amorphous InGaZnO4 of low density (5.53 g/cm³), O atom (bonded to 3 Ga at 1.82 to 2.10 Å), defect-free, quenched sample 1 / HSE06 on r²SCAN geometries (remark: such values missed their lab check; a learned potential made the glass) / ¹⁷O NMR quadrupolar coupling parameter C_Q: 5.41 MHz